Calculated properties

[DFT (LDA)] O2 Zr1 [Ccce, No. 68], F substituting for O (FO), under -3.6% of biaxial strain in the (110) plane, 1 in 16 (remark: doubtful: it includes the strain energy of another functional's geometry): substitution energy E_sub = 1.65 eV
[DFT-PBEsol] S1 Zn1 [R3m, No. 160], neutral S-site vacancy (VS) (site 4 of 4), 32-atom cell, Zn-rich: ΔEf = 2.07 eV
[DFT-PBEsol] ordered Sc0.75Al0.125In0.125N [Cm, No. 8]: calculated electronic band gap = 0.44 eV
[DFT-PBEsol] Pd1 Pt3 Si4 [P21/m, No. 11]: unit-cell parameter a = 5.573 Å, b lattice parameter = 3.569 Å, lattice parameter c = 11.91 Å, crystal density = 11.27 g cm⁻³, mean distance to the closest neighbouring atom = 2.425 Å, β (conventional cell) = 90.08 degrees
[DFT-PBEsol] Bi1 Na3(110) surface [Fm-3m, No. 225], 13.4 Å film: mean distance to the closest neighbouring atom = 3.198 Å, z_max − z_min of the slab's atomic positions = 11.33 Å, smallest interatomic separation = 3.116 Å
[PET-OMat-S (machine-learned potential)] PbCdSeTe [R3m], (11-20) surface, 4.3 Å film: surface formation energy = 0.09 J/m^2
[SCAN] GeSi9 [P1], neutral Si vacancy (site 3 of 9), 30-atom cell, Ge-rich (remark: doubtful: it includes the strain energy of another functional's geometry): ΔEf = 3.26 eV
[DFT-PBE] K1 Mn1 S2(001) surface [C2/c, No. 15], 12.2 Å film: work function Φ = 4.56 eV